First-principles data

Te (110) surface in Pm3̄m, film thickness 8.9 Å / WC / average DOS within approximately ±0.2 eV of the Fermi level: 0.759 states/eV per atom
PtHfSe₂Te₂ in Cm / LDA / average DOS within approximately ±0.2 eV of the Fermi level: 0.243 states/eV per atom
TcCs₂Br₄I₂ (100) surface in I4/mmm, film thickness 7.8 Å / MS-PBEl / average DOS within approximately ±0.2 eV of the Fermi level: 1.604 states/eV per atom
Ga₂Co₂Y (100) surface in P4/nmm, film thickness 6.0 Å / PBEsol / average DOS within approximately ±0.2 eV of the Fermi level: 0.878 states/eV per atom
HfGe (001) surface in Fm3̄m, film thickness 21.5 Å / r2SCAN+SOC / average DOS within approximately ±0.2 eV of the Fermi level: 0.178 states/eV per atom
VTi₂Si₃ (010) surface in Amm2, film thickness 9.3 Å / HISS / average DOS within approximately ±0.2 eV of the Fermi level: 0.401 states/eV per atom
Mo₄W₂Nb (110) surface in I4mm, film thickness 11.1 Å / r2SCAN (remark: doubtful) / average DOS within approximately ±0.2 eV of the Fermi level: 0.676 states/eV per atom
AuSrAs (112̄0) surface in P6̄m2, film thickness 6.7 Å / WC / average DOS within approximately ±0.2 eV of the Fermi level: 0.178 states/eV per atom
RhCa₃Sr (001) surface in P1̄, film thickness 14.1 Å / PBEsol / average DOS within approximately ±0.2 eV of the Fermi level: 0.674 states/eV per atom
WNb (100) surface in P4/nmm, film thickness 11.3 Å / r2SCAN+SOC / average DOS within approximately ±0.2 eV of the Fermi level: 0.784 states/eV per atom
Nb, (001) film, about 14 Å thick, with Ti for the outermost Nb / HSE12 / average DOS within approximately ±0.2 eV of the Fermi level: 0.572 states/eV per atom / spin polarization near the Fermi level: 0.78 % / largest local spin magnetic moment μ_spin: 1.417 Bohr magnetons
NbSeTe in R3m, free-standing 2D crystal, 3-layer stack / r2SCAN+D3(BJ) / average DOS within approximately ±0.2 eV of the Fermi level: 0.976 states/eV per atom